Computed values

According to HSE06, ordered Sc0.1In0.3Ga0.2Al0.4N in C2 has an energy of mixing ΔE_mix (reference states: In2GaAl2N5 and Sc2GaAl2N5, both in space group I-4m2) of -3.891 meV/atom.
At the HSE06 level, a (010)-oriented AuSb surface in Pnma (7.6 Å film) shows a work function φ of 4.62 eV.
At the HLE17 level, hafnium substituting for scandium (Hf_{Sc}) in ScY2MgC in P4/mmm (1 in 6) shows a N(E) within ~0.4 eV of EF of 0.864 states/eV per atom.
At the PBEsol level, a (11-20) surface slab of ZnKP (about 8 Å thick, with Cs for the outermost K) shows a computed direct band gap of 1.250 eV.
According to rVV10, a sheet of TaGaOCl4 in C2 (3 layers) has a hole conductivity effective mass (directional harmonic mean) of 0.652 m0.
At the vdW-DF level, BiSn2Sr2 in Cmmm (remark: doubtful: it includes the strain energy of another functional's geometry) shows a heat of formation of -0.63 eV atom⁻¹.
According to PBEsol, a neutral aluminum monovacancy (V_{Al}) (site 2 of 3) in Al3Rh4Ti in P4/mmm (32-atom cell) has a N(E) within ~0.4 eV of EF of 0.383 states/eV per atom.
At the r2SCAN+rVV10 level, Al18Ni3TiTa2 in C2 (remark: doubtful: it includes the strain energy of another functional's geometry) shows an energy of mixing ΔE_mix (reference states: TiNiAl6 and TaNiAl6, both in space group C2) of 1.178 meV/atom.